PBEsol on HSE06 geometries run on c-silicon, nearest-neighbor Au_Si–Cr_i pair, charge q = +1, electron spin 1, symmetry ≈ C_3v (remark: may be spin-contaminated) finished: spin population summed over all Au atoms = -0.15 electrons, spin population summed over all Cr atoms = 2.53 electrons, spin population summed over all Si atoms = -0.38 electrons